At the PBEsol level, O_P in In6P3SbAs2 in P31m, #157 (sublattice concentration 1/9) shows a lattice constant a of 7.362 Å, a lattice parameter c of 6.954 Å, a ⟨dNN⟩ (dopant site, 4-fold coordination) of 2.319 Å and a ΔV_atom/V_atom of -2.033 %. According to PBEsol, As_C (next to 1 Si and 3 Ta) in TaSiC2 in P3m1, #156 (sublattice concentration 1/16) has a lattice constant a of 3.226 Å, a lattice parameter c of 11.18 Å, a ⟨dNN⟩ (dopant site, 4-fold coordination) of 2.385 Å and a ΔV_atom/V_atom of 3.473 %. At the PBEsol level, Nb_Zr in monoclinic ZrO2 (sublattice concentration 1/8) shows a lattice constant a of 5.118 Å, a b-axis length of 5.185 Å, a lattice parameter c of 5.307 Å, a ⟨dNN⟩ (dopant site, 7-fold coordination) of 2.111 Å and a ΔV_atom/V_atom of -0.772 %. At the PBE level, NbAsP in C2/m shows a lattice constant a of 9.127 Å, a b-axis length of 3.336 Å, a lattice parameter c of 7.749 Å, a crystal density of 6.356 g/cm3, an average nearest-neighbor distance ⟨dNN⟩ of 2.565 Å and a lattice parameter β (conventional cell) of 118.3 degrees. According to PBE, As_S in a sheet of TiSnSSe3 (sublattice concentration 1/6) has a lattice constant a of 3.668 Å, a b-axis length of 6.649 Å, an out-of-plane distance between the outermost atoms of 3.714 Å, a ⟨dNN⟩ (dopant site, 2-fold coordination) of 2.446 Å and a ΔA_atom/A_atom of 2.044 %. According to PBEsol, AlIn2Ga3As6 in P31m, #157 has a lattice constant a of 7.098 Å, a lattice parameter c of 6.760 Å, a crystal density of 5.153 g/cm3, an average nearest-neighbor distance ⟨dNN⟩ of 2.481 Å and a minimum nearest-neighbour distance of 2.426 Å. According to PBEsol, Sn4GeSeTe4 in R3m has a lattice constant a of 4.332 Å, a lattice parameter c of 53.56 Å, a crystal density of 6.506 g/cm3, an average nearest-neighbor distance ⟨dNN⟩ of 2.988 Å and a minimum nearest-neighbour distance of 2.897 Å. According to PBEsol, Cd_In in InAl2P3 in I-4m2, #119 (sublattice concentration 1/5) has a lattice constant a of 3.942 Å, a lattice parameter c of 16.94 Å, a ⟨dNN⟩ (dopant site, 4-fold coordination) of 2.511 Å and a ΔV_atom/V_atom of -0.199 %.